PET-MAD-S 1.6 (machine-learned potential) predicts that tetragonal Ba₂H₂AtCl (P4mm, No. 99) (remark: doubtful: the cell and its end members may not have kept one structure) has an excess enthalpy over a mechanical mixture of P4/nmm BaHAt and P4/nmm BaHCl of 30.37 meV per atom.